DFT results

Task: estimate the r2SCAN ΔSCF on r2SCAN+rVV10 geometries result for an O atom (in C6H20HfN3O3Sn; bonded to H, Sn and Hf) of the adsorbed product of the step Sn-O-H* + Hf(NMe2)4 → Sn-O-Hf(NMe2)3* + HNMe2 (earlier: SnCl4 binds at O-H and loses Cl as HCl, then H2O replaces the grafted group's Cl with OH, releasing HCl (three times)) on α-cristobalite SiO2(101) with 4.9 single silanols per nm² (coverage 0.61 per nm²) (remark: its lab check passed, but had no case like this; the product may have lower forms).
Answer: core-level O 1s binding energy (from the vacuum level of the adsorbate-free surface, calibrated to one measured line) 537.72 eV, core-level O 1s binding-energy shift (relative to the substrate's own line) -0.25 eV, initial-state part of the O 1s shift (relative to the substrate's own line) 0.00 eV and final-state (screening) part of the O 1s shift (relative to the substrate's own line) -0.25 eV

Task: estimate the HSE06 ΔSCF on r2SCAN+rVV10 geometries result for an O atom (bonded to Ru; one of 2 alike) of intact adsorbed RuO4 on hydroxylated monoclinic HfO2(-111), with 2.3 terminal OH and 2.3 bridging OH per nm² (coverage 0.76 per nm²) (remark: its lab check passed, but had no case like this; less sure, as electrons probably drifted into a level that the hole pulls down).
Answer: core-level O 1s binding energy (from the vacuum level of the adsorbate-free surface, calibrated to one measured line) 536.41 eV and core-level O 1s binding-energy shift (relative to the substrate's own line) 1.21 eV

Task: estimate the HSE06 ΔSCF on r2SCAN+rVV10 geometries result for an O atom (in a molecule with no bond to the surface; bonded to C; accepting 3 H bonds from O) of intact adsorbed hexafluoroacetylacetone (enol) on hydroxylated (0001) surface of α-Al₂O₃ with a bridging OH density of 15.3 nm⁻² (coverage 0.73 per nm²) (remark: its lab check passed, but had no case like this; at best metastable, as a reacted form is lower; less sure, as electrons probably drifted into a level that the hole pulls down; a charge-transfer final state, so the main line may lie higher).
Answer: core-level O 1s binding energy (from the vacuum level of the adsorbate-free surface, calibrated to one measured line) 537.48 eV and core-level O 1s binding-energy shift (relative to the substrate's own line) 3.33 eV